First-principles data

wurtzite zinc selenide(10-10) surface [P6_3mc], film 10.5 angstroms in thickness
functional: HSE06@PBE
calculated band gap: 2.69 eV
observed: bulk ZnSe (wurtzite, P63mc): band gap = 2.8 eV (0 K, direct)

HfSiSe [P4/nmm], (100) surface, 7.2 Å film
functional: r²SCAN
calculated band gap: 0.15 eV

CdI2-type magnesium bromide [P-3m1], neutral lithium at an interstitial site, -0.5% biaxial strain in the (0001) plane, 27-atom supercell
functional: PBE+D3(BJ)
largest shift of a host atom: 0.172 Å

Ga2AlP2As [P3m1]
functional: PBE+SOC
mean electron mass: 0.37 electron masses

Ba3Sr [Fm-3m], (110) surface, 3.4 Å film
functional: PBE
remark: doubtful
density of states within about 0.2 eV of the Fermi level: 2.092 states/eV per atom

NiFe, thin (110)-oriented layer, ≈10 Å thick, Fe → Mn substitution at the outermost Fe sites
functional: PBEsol
mean distance to the nearest neighbour: 2.450 Å
height between the outermost atoms: 9.095 Å
distance from a replaced site to the nearest atom of the rest of the film: 2.495 Å

WSSe, neutral sulfur vacancy defect in a sheet, 36-atom supercell
functional: PBEsol
remark: doubtful
ionization potential: 5.08 eV

Sb4Se3Te3 [Cm], two-dimensional (2D) nanosheet, 2 monolayers
functional: PBE+D3(BJ)
mean distance to the nearest neighbour: 2.883 Å
height between the outermost atoms: 17.10 Å
mean spacing of the layers: 9.750 Å

Ga2TeSe [P3m1], two-dimensional (2D) nanosheet, 1-layer-thick film
functional: LDA
remark: doubtful
electron affinity: 4.31 eV

SrAg2 [Imma], (110) surface, 8.0 Å film
functional: r²SCAN
work function: 3.19 eV

PtCuAl4 [I422]
functional: revPBE
density of states within about 0.4 eV of the Fermi level: 0.372 states/eV per atom

Fe5Co2MnPtNi [Pm]
functional: r²SCAN
density of states within about 0.4 eV of the Fermi level: 0.605 states/eV per atom
spin polarisation near the Fermi level: -46.60 %
largest spin moment on one atom: 3.028 μB

Ge3SSeTe [P3m1], indium atom occupying a germanium lattice site (next to 3 S), 1 in every 12 substituted
functional: PBE
calculated gap between filled and empty levels: 0.000 eV

TiMoSi2(100) surface [Pmn2_1], film 5.9 angstroms in thickness
functional: r²SCAN
work function: 4.47 eV

NiCuAl [I4mm]
functional: PBE
bulk modulus: 148 GPa

rubidium cadmium bromide (RbCdBr3) [Pm-3m]
functional: PBEsol
highest zone-centre vibration of the computed cell: 185.2 cm⁻¹

NaSbTe2 [R-3m], neutral Cu interstitial, 28-atom cell
functional: PBE0
remark: doubtful
net spin moment of the cell: 1 μB

Rb4PCl [Pmn21], (100) surface, 8.0 Å film
functional: PBEsol
remark: doubtful: the gap is so narrow that the bands may be crossed or inverted
calculated smallest direct gap: 0.047 eV

Hg2STe [P-4m2], phosphorus atom occupying a sulfur lattice site, 1-in-8 doping, with -0.5% equibiaxial strain parallel to (001)
functional: optB88-vdW
substitution energy: 1.22 eV

SnGeTe2(010) surface [Cm], film 4.3 angstroms in thickness
functional: LAK
ionization potential: 4.27 eV

MoWSe6 [P4cc]
functional: HSEsol
remark: doubtful: the step to a band edge, which was taken from another method's bands, may not hold here
calculated band gap: 0.69 eV

gallium dichloride (GaCl2) [Pnna], (001) face, film 9.5 angstroms in thickness
functional: PBE
calculated band gap: 3.80 eV

AlGaP2 [P-4m2]
functional: PBE0
remark: doubtful: it includes the strain energy of another functional's geometry
energy of mixing from AlP and GaP in the F-43m structure: 2.690 meV/atom

tantalum hemicarbide (Ta2C) [P-31m]
functional: PET-MAD-S 1.6 (machine-learned potential)
energy of formation: -0.69 eV per atom
observed: Ta2C (α, hexagonal, P-3m1): formation enthalpy = -197.6 kJ/mol (298 K)

Ti2CN(11-20) surface [R-3m], film 6.1 angstroms in thickness
functional: WC
density of states within about 0.2 eV of the Fermi level: 0.572 states/eV per atom

MoO3, Ta substituting for Mo in a sheet, 12.5% Ta
functional: PBEsol
height between the outermost atoms: 6.356 Å
mean distance from the doped site to its 5 nearest neighbours: 1.941 Å
change in area per atom: 0.718 %

sodium niobate (NaNbO3) [R3c], (11-20) face, film 8.2 angstroms in thickness
functional: PBEsol
surface energy: 1.03 J/m²

W2MoS5Se [Cm]
functional: PBE+D3(BJ)
remark: doubtful
mean electron mass: 0.58 electron masses

LiBSe2(11-20) surface [P3m1], film 5.3 angstroms in thickness
functional: LDA
mean distance to the nearest neighbour: 2.065 Å
distance between the film's outermost nuclei: 4.575 Å
shortest distance between two atoms: 1.870 Å

PtAu [R-3m], neutral platinum vacancy defect, 32-atom supercell
functional: r²SCAN
mean outward shift of the defect site's first shell of neighbours: -0.036 Å
largest shift of a host atom: 0.098 Å

B2AlAsSb2(11-20) surface [P3m1], film 7.6 angstroms in thickness
functional: HSE06+D3(BJ)
calculated band gap: 1.07 eV

C2Si(11-20) surface [P3m1], film 8.8 angstroms in thickness
functional: PBE
mean distance to the nearest neighbour: 1.674 Å
distance between the film's outermost nuclei: 7.754 Å
shortest distance between two atoms: 1.427 Å